DFT results

Compound & Case & Theory & Remark & Result \\
\hline
W(CO)6 adsorbed on Si0.5Ge0.5(100)-(2×1), with one Cl on each dimer atom & coverage 0.82 per nm², intact & r2SCAN+rVV10 & one random arrangement of the alloy & shortest nonbonded distance from adsorbate O to surface Ge 3.30 Å; largest change in W-C bond length on adsorption -0.013 Å \\
H2O on Ge(110) whose top Ge atoms each carry one H & molecular adsorption, coverage 0.74 nm⁻² & r2SCAN+rVV10 & - & shortest nonbonded distance from adsorbate O to surface Ge 3.44 Å; largest change in O-H bond length on adsorption 0.002 Å \\